First-principles data

compound	space group	system	functional	remark	initial-state ΔBE(Hf 4f) vs. defect-free crystal (single atom at r = 4.5 Å from defect center) [eV]	initial-state ΔBE(Hf 4f) vs. defect-free crystal (single atom at r = 4.7 Å from defect center) [eV]
monoclinic HfO₂	P2₁/c	nearest-neighbor La_Hf–Ta_Hf pair, q = 0	r2SCAN	such values missed their lab check, which had only other elements	0.08	-0.12